DFT results

Calculations on BaHfS3 (R-3, #148) with r2SCAN yield a mass per unit volume of 5.08 g/cm^3, a decomposition energy ΔE_d (compound minus competing phases) of 72 meV atom⁻¹ and an atomization energy per atom of 5.52 eV/atom. Calculations on Sr3WO6 (I41/a, #88) with r2SCAN+U yield a mass per unit volume of 6.29 g/cm^3 and a decomposition energy ΔE_d (compound minus competing phases) of -30 meV atom⁻¹. Calculations on MnGaN2 (Pna21) with r2SCAN yield a mass per unit volume of 5.51 g/cm^3, a decomposition energy ΔE_d (compound minus competing phases) of 198 meV atom⁻¹ and an atomization energy per atom of 4.33 eV/atom. Calculations on AgZn2Al (R3m, #160) with r2SCAN yield a mass per unit volume of 7.11 g/cm^3, an atomization energy per atom of 2.34 eV/atom and a D(E_F) of 0.269 per eV per atom.